NbN (10-10) (P-6m2) on top of RbErO2 (0001) (R-3m) by r²SCAN+rVV10 (remark: this method failed a lab check: work of separation) => work of separation (WoS) 0.62 J/m²
WB (112) (I4_1/amd)/PbTiO3 (100) (P4mm) by r²SCAN+rVV10 with HSE06 band edges (remark: this method failed a lab check: a barrier's change between two metals on one substrate) => n-type barrier height 0.59 eV, p-type barrier height 2.27 eV
a-HfO2 with a crystalline HfTi metal gate, interfacial oxygen 4.5 nm⁻² by DFT-r2SCAN (remark: a learned potential made the glass; this method failed its lab check) => Φ_m,eff 3.637 eV
Ti-terminated 211 MAX-type Ti2AlN (0001)–In (101) interface by r²SCAN+rVV10 => interfacial cleavage energy 3.00 J/m², W_ad (capped at 2γ_metal) 1.03 J/m², wetting angle 0 deg, interfacial distance 2.33 angstrom
ML MoSi2N4 supported on NiTe2 by r²SCAN+rVV10 with HSE06 band edges (remark: this method failed a lab check: a barrier's change between two contacts, against spectra) => n-type barrier height 0.958 eV, p-type barrier height 1.419 eV
VNi3 (001) (I4/mmm)/Ba4Sb2O (001) (I4/mmm) by r²SCAN+rVV10 with HSE06 band edges (remark: this method failed a lab check: a barrier's change between two metals on one substrate) => n-type barrier height -0.08 eV, p-type barrier height 1.04 eV
interface between Ni2Si and Si (110), with segregated C by DFT-r2SCAN => interfacial energy σ 1.23 J/m²
TiSb2 (101) (I4/mcm) on top of InSb (110) (F-43m) by r²SCAN+rVV10 (remark: this method failed a lab check: work of separation) => work of separation (WoS) 0.88 J/m²
KLuS2 (10-14) (R-3m)/GaAs (110) (F-43m) heterojunction by r²SCAN+rVV10 with HSE06 band edges => valence band lineup (KLuS2 measured from GaAs) -1.47 eV, conduction band lineup (KLuS2 measured from GaAs) 0.51 eV
I-42d CuAlTe2(110) on F-43m InAs(110) by r²SCAN+rVV10 => interfacial separation energy per unit area 1.19 J/m², closest atomic contact across the interface 2.34 angstrom, dipole-induced energy shift at the interface 0.17 eV
HfO2 (110) (polar orthorhombic hafnia type)–Cu (001) interface by r²SCAN+rVV10 (remark: this method failed a lab check: a work of adhesion's change between two substrates) => interfacial cleavage energy 1.56 J/m², W_ad (capped at 2γ_metal) 1.56 J/m², wetting angle 103 deg
interface between PdSn3 and AlGaAs2 (001) by r²SCAN with HSE06 band edges (remark: this method failed its lab check) => n-type barrier height 0.91 eV, p-type barrier height 0.82 eV
ZrGe (001) (Pnma) on top of LaOF (101) (P4/nmm) by r²SCAN+rVV10 => minimum distance across the interface d_min 2.04 angstrom, dipole-induced potential shift at the interface 1.01 eV
InGaN2 (100) (Pmc2_1) [wurtzite (11-20)] on top of K2Te (110) (Fm-3m) by r²SCAN+rVV10 => work of separation (WoS) 0.66 J/m², minimum distance across the interface d_min 2.81 angstrom, dipole-induced potential shift at the interface 0.87 eV
Pnma Sb2Se3(100) on I-4 ZnIn2Se4(100) by r²SCAN+rVV10 => work of separation (WoS) 0.13 J/m², minimum distance across the interface d_min 3.47 angstrom, dipole-induced potential shift at the interface -0.04 eV
interface between CaGe2 and c-BN (110) by DFT-r2SCAN => interfacial energy σ 2.92 J/m²
Rh(001) on LiCl(001) (rock salt structure) by r²SCAN+rVV10 => interfacial distance 2.55 angstrom
ZrH2 (112) (I4/mmm) on top of RuSi (100) (P2_13) by r²SCAN+rVV10 (remark: this method failed a lab check: work of separation) => work of separation (WoS) 3.03 J/m²
interface between NbH2 and GaN (0001) by r²SCAN with HSE06 band edges (remark: this method failed its lab check) => n-type barrier height 1.14 eV, p-type barrier height 2.01 eV
B6As (0001) (R-3m)/GaS (0001) (P6_3/mmc) heterojunction by r²SCAN+rVV10 with HSE06 band edges => valence band lineup (B6As measured from GaS) -1.83 eV, conduction band lineup (B6As measured from GaS) -0.71 eV
ZrSiO4 (100) (I4_1/amd)/Ba2NF (0001) (R-3m) heterojunction by r²SCAN+rVV10 with HSE06 band edges => valence band lineup (ZrSiO4 measured from Ba2NF) -4.82 eV, conduction band lineup (ZrSiO4 measured from Ba2NF) -0.17 eV
a-HfSiO4 with a MoPb metal gate by DFT-r2SCAN (remark: a learned potential made the glass) => Φ_m,vac (separated metal slab) 3.996 eV, work of separation with slabs frozen at the interface geometry 0.167 J/m²
NdHg (100) (Pm-3m) on top of Sb2S3 (100) (Pnma) by r²SCAN+rVV10 (remark: this method failed a lab check: work of separation) => work of separation (WoS) 3.16 J/m²
LaCu2 (10-11) (P6/mmm) on top of YIr2 (100) (Fd-3m) by r²SCAN+rVV10 => work of separation (WoS) 3.06 J/m², minimum distance across the interface d_min 2.46 angstrom, work function of LaCu2 minus that of YIr2 -1.49 eV
interfacial gallium impurity on silicon lattice sites, PtSi(110) on Si(111), 1.3 x 10^14 cm^-2 by DFT-r2SCAN (remark: an idealized interface; this method failed its lab check) => relative energy E_rel on an interior Si lattice site (main interface site taken as zero) 1.20 eV, energy at the substitutional site in the sixth Si atomic layer relative to the main interface site 1.13 eV, solute energy relative to the main interface site (Si site, third atomic layer on the Si side) 0.95 eV, substitutional impurity energy in the first atomic plane of silicon, referenced to the principal interfacial site 0.55 eV, impurity energy on the Si sublattice in the first atomic plane of PtSi, referenced to the principal interfacial site 0.00 eV, E_rel (replacing Si, PtSi atomic layer 3, ref. main interface site) 0.23 eV
Pm-3m ScAl3(100) on P42/nmc HfO2(001) by r²SCAN+rVV10 with HSE06 band edges (remark: this method failed a lab check: a barrier's change between two metals on one substrate) => n-type barrier height 1.40 eV, p-type barrier height 4.91 eV
PbTiO3 (110) (Pm-3m) on top of ScAl3N4 (010) (Cm) [wurtzite (11-20)] by r²SCAN+rVV10 => work of separation (WoS) 2.11 J/m², minimum distance across the interface d_min 1.75 angstrom, dipole-induced potential shift at the interface 0.17 eV
Cr (100) (Im-3m) on top of AgAlTe2 (110) (I-42d) by r²SCAN+rVV10 => minimum distance across the interface d_min 2.62 angstrom, dipole-induced potential shift at the interface -0.52 eV
a-Al2O3 with a PtSb metal gate by DFT-r2SCAN (remark: a learned potential made the glass; this method failed a lab check: effective work function on HfO₂) => Φ_m,eff 4.815 eV
a-ZrO2 with a crystalline Nb metal gate by DFT-r2SCAN (remark: a learned potential made the glass) => Φ_m,vac (separated metal slab) 3.688 eV, work of separation with slabs frozen at the interface geometry 3.331 J/m²
RuO2 (100) (P4_2/mnm) on top of PbS (100) (Fm-3m) by r²SCAN+rVV10 (remark: this method failed a lab check: work of separation) => work of separation (WoS) 0.51 J/m²
P63/mmc Pt2B(0001) on I41/a CaZnF4(101) by r²SCAN+rVV10 with HSE06 band edges (remark: this method failed a lab check: a barrier's change between two metals on one substrate) => n-type barrier height 3.15 eV, p-type barrier height 4.67 eV